DFT results

SevenNet-l3i5 (machine-learned potential) gives Ti4NbMoNi2 (P4/mmm) a formation energy from the elements of -0.27 eV/atom.
SevenNet-l3i5 (machine-learned potential) gives BiCaSe2F (P4/nmm) a formation energy from the elements of -1.72 eV/atom.
MS0 gives CrNb4B6 (Cmmm) (remark: doubtful: it includes the strain energy of another functional's geometry) a formation energy from the elements of -0.58 eV/atom.
HSE06 predicts that ZnMg3CsNAs2 (Pmm2) has a formation energy from the elements of -0.44 eV/atom.
PET-OMat-S (machine-learned potential) gives Co5RuW2 (Amm2) a formation energy from the elements of -0.07 eV/atom.
r2SCAN predicts that Sn7Te (Fm-3m) has a formation energy from the elements of 0.25 eV/atom.
BEEF-vdW gives AlZn2AgLa4 (C2/m) (C2/m ordering) (remark: doubtful: it includes the strain energy of another functional's geometry) a formation energy from the elements of -0.31 eV/atom.
LDA predicts that Zr3Hf3GeSi2 (P-62m) has a formation energy from the elements of -0.69 eV/atom.
rSCAN gives Co4Zr3Ge4 (Immm) (remark: doubtful: it includes the strain energy of another functional's geometry) a formation energy from the elements of -0.61 eV/atom.
MACE-MPA-0 (machine-learned potential) gives ordered Ba0.5Sr0.5ZrO3 (Pmma) (Pmma-ordered, unlike-pair fraction 67%) a formation energy from the elements of -3.38 eV/atom.
WC gives CuAlF6 (R-3) (remark: doubtful: it includes the strain energy of another functional's geometry) a formation energy from the elements of -2.33 eV/atom.
SCAN+rVV10 predicts that TiZr2Se6 (P-31m) has a formation energy from the elements of -1.43 eV/atom.
PET-OMat-S (machine-learned potential) gives Al2NiRh (Pmma) a formation energy from the elements of -0.84 eV/atom.
LDA predicts that SrHfS3 (R-3) (remark: doubtful: it includes the strain energy of another functional's geometry) has a formation energy from the elements of -1.93 eV/atom.
r2SCAN predicts that Sn4AuPt3Ba2 (P-4m2) has a formation energy from the elements of -0.81 eV/atom.
PBEsol predicts that Cu2HgSnS4 (Aem2) has a formation energy from the elements of -0.29 eV/atom.